First-principles data

Task: estimate the r2SCAN meta-GGA result for monoclinic YCu$_{11}$Zn [No. 12].
Answer: EFG V$_{zz}$ (Y) 0.76 ×10²¹ V/m², yttrium electric field gradient (EFG) asymmetry parameter 0.76, EFG V$_{zz}$ (Zn) -4.43 ×10²¹ V/m², zinc electric field gradient (EFG) asymmetry parameter 0.23, magnitude of e²qQ/h at the Zn site 13.1 MHz and highest Zn NQR frequency 3.88 MHz

Task: estimate the r2SCAN meta-GGA result for monoclinic CaIrGe [No. 14].
Answer: ε′(633 nm) 1.4 and imaginary part of the dielectric constant at a wavelength of 633 nm 15